Computed values

(100) slab in vacuum with 6 cation layers cleaved from bulk θ-Al<sub>2</sub>O<sub>3</sub> (space group C2/m), indexed on a 11.8 × 2.9 × 5.6 Å cell, 2×1 cell, with 1 H2O taken up on each face per 33 Å² cell; PBEsol on r²SCAN+rVV10 geometries (remark: the same calculation in r2SCAN+rVV10 missed its lab check); surface formation energy (mean of both faces, relative to the crystal and free H2O at 0 K) 0.39 J/m2; ΔE per adsorbed H<sub>2</sub>O with respect to the clean film (negative when adsorption is favored) -0.691 eV
hydroxylated α-cristobalite SiO<sub>2</sub>(101) (single silanols, 4.9 OH/nm²), N atom (in C6H17HfN2; bonded to 2 C and Hf; one of 2 alike) of the adsorbed product of the step O-Hf(NEtMe)3* + H2 → O-HfH(NEtMe)2* + HNEtMe (earlier: Hf(NEtMe)4 binds at O-H and loses NEtMe as HNEtMe), coverage 0.61 per nm²; PBEsol ΔSCF on r²SCAN+rVV10 geometries (remark: its lab check passed, but had no case like this; the product may have lower forms); E<sub>B</sub>(N 1s) (adsorbate-free surface E<sub>vac</sub> = 0, calibrated to one experimental line) 403.01 eV
amorphous In2O3, In atom (bonded to 5 O; 3.13 Å from the defect) at interstitial H (charge +1; as a hydroxyl; nearest metals In at 2.7 Å, In at 2.8 Å, In at 3.1 Å, In at 3.2 Å and In at 3.2 Å); LAK on r²SCAN geometries (remark: such values missed their lab check, which had only other elements; a learned potential made the glass; includes a lasting rearrangement of the glass; the sign means little, as η is near 1); ¹¹⁵In NQCC (C_Q) 126 MHz
polar orthorhombic (Pca21) ZrO<sub>2</sub> with Lu on 12.5% of the cation sites and Nb on 12.5% of the cation sites, stress-free, one quasi-random Zr24Lu4Nb4O64 cell, single domain, axis 1 the long one and 3 along the polarization as counted from fluorite; PBEsol (remark: not checked against measurements); elastic stiffness C<sub>44</sub> 78 GPa; elastic stiffness C<sub>55</sub> 78 GPa; elastic stiffness C<sub>66</sub> 115 GPa
vacancy-compensated antipolar Pbca-Hf<sub>0.5</sub>Zr<sub>0.5</sub>O<sub>2</sub> (12.5 cation% Y, 6.25 cation% Ce, 3.12% of O sites vacant), stress-free, one quasi-random Hf13Zr13Y4Ce2O62 cell; PBEsol (remark: not checked against measurements); calculated energy gap (counting any defect levels) 1.65 eV
unsupported 6-cation-layer Hf<sub>0.5</sub>Zr<sub>0.5</sub>O<sub>2</sub> (100) slab cleaved from the monoclinic P21/c phase, Hf and Zr in alternate planes, with 1 HCl taken up on each face per 27 Å² cell; HSE06 on r²SCAN+rVV10 geometries (remark: not checked against measurements; sensitive to the arrangement of H; the k-mesh can miss a band edge); depth of the valence band maximum below the higher of the two surface vacuum levels 8.99 eV; ionization energy of the surface with the lower vacuum level 8.94 eV; EA (higher-vacuum-level surface) 4.06 eV; E<sub>EA</sub> on the low-vacuum-level side of the slab 4.01 eV; calculated energy gap (counting any surface states) 4.93 eV
gas-phase dissociative electron attachment e⁻ + SnMe(OH) → Sn(OH) + CH3⁻; B2GP-PLYP-D3(BJ)//ωB97X-D3(BJ) (remark: not checked against measurements); thermochemical threshold at 0 K 2.46 eV
gas-phase unimolecular decomposition of the As(NH<sub>2</sub>)<sub>2</sub> cation to the As(NH<sub>2</sub>) cation and neutral NH<sub>2</sub>; ωB97M-V//ωB97X-D3(BJ) (remark: not checked against measurements); D(0 K) 3.96 eV
pristine anatase TiO<sub>2</sub>(101), reaction MoO2Cl2 → MoO2Cl* + Cl* (dissociative adsorption), 1.16 nm² cell; r²SCAN+rVV10 (remark: this method missed its lab check on barriers; a lower path may exist); activation barrier from the adsorbed state 0.18 eV; E<sub>TS</sub> − E(separated reactants) -1.25 eV; barrier for the reverse reaction 0.54 eV; overall energy barrier (largest rise from any state to a later one) 0.18 eV
reaction SiF<sub>2</sub>CH<sub>3</sub>* → SiFCH<sub>3</sub>* + F* on Ru/Si-terminated CsCl-type RuSi(110); harmonic transition-state theory on r²SCAN+rVV10//rev-vdW-DF2 (remark: the same calculation in rev-vdW-DF2 missed its lab check on barriers); log10 of the forward rate constant in s⁻¹ at 200 °C 3.0; log10 of the forward rate constant in s⁻¹ at 300 °C 4.6; log10 of the forward rate constant in s⁻¹ at 400 °C 5.8; log10 of the reverse rate constant in s⁻¹ at 300 °C, per site at unit coverages 10.7
O⁻ formation from gaseous MoO<sub>2</sub>ClI by electron-induced ion-pair dissociation, leaving MoOClI⁺; PBE0-D3(BJ)//ωB97X-D3(BJ) (remark: not checked against measurements); thermochemical threshold at 0 K 13.33 eV
vapor-phase conversion of TaF<sub>5</sub> and SiH<sub>2</sub>Cl<sub>2</sub> into TaClF<sub>4</sub> and SiH<sub>2</sub>ClF by exchange of ligands; ωB97X-D3(BJ); entropy change of the reaction at 298 K and 1 bar 12.6 J/(mol K); change in zero-point energy on reaction 0.8 kJ/mol
amorphous InGaZnO4 of low density (5.24 g/cm³), Ga atom (neighbours O at 1.84, 1.86 and 1.96 Å; H at 1.58 Å; nearest metal In at 2.80 Å; 1.58 Å from the defect) at an O vacancy holding two H (charge 0; as two H on metals; the missing O was bonded to 2 In and 1 Ga; nearest metals Ga at 1.8 Å, In at 2.3 Å, In at 2.4 Å, Ga at 3.2 Å and Ga at 3.4 Å); LAK ΔSCF on r²SCAN geometries (remark: not checked against measurements; a learned potential made the glass); Ga 2p XPS binding energy shift vs. the mean over Ga atoms in the defect-free film -0.06 eV
bare TiN(100) surface, tricarbonyl(2,3-dimethylbutadiene)ruthenium adsorbed on a full inhibitor layer of 3-hexyne (bound by hexyne → C6H9* + ½ H2; 2.8 per nm²), less one molecule per cell,, 1.78 nm² cell; rev-vdW-DF2//r²SCAN+rVV10 (remark: not checked against measurements; its electronic state is in doubt; the adsorbed precursor has a lower state, perhaps behind a barrier); molecular E<sub>ads</sub>, negative for exothermic adsorption -0.76 eV
zinc oxide, silver at the zinc position adjacent to an oxygen vacancy defect (Ag<sub>Zn</sub>–v<sub>O</sub>), charge +1, atom: Ag with 3 O at 2.28 Å, part of the defect; r²SCAN ΔSCF (remark: such values missed their lab check, which had only other elements); Ag 3d core-level shift with respect to Ag_Zn in the -1 charge state 1.88 eV; initial-state contribution to the Ag 3d core-level shift relative to substitutional Ag on the Zn site in charge state -1 2.28 eV; final-state contribution to the Ag 3d core-level shift relative to Ag on the Zn site in charge state -1 -0.40 eV
bare NiAl(110) surface, surface Ni atom (bonded to 6 Al and 4 Ni, and to B of the adsorbate; 0.1 Å below the adsorbate-free surface's top heavy atom) beside intact adsorbed BCl3, coverage 1.08 per nm²; PBEsol ΔSCF on r²SCAN+rVV10 geometries (remark: its lab check passed, but had no case like this); Ni 2p3/2 BE (vs. E<sub>F</sub>, one-point calibration to experiment) 853.18 eV; Ni 2p3/2 core-level shift with respect to the substrate line 0.30 eV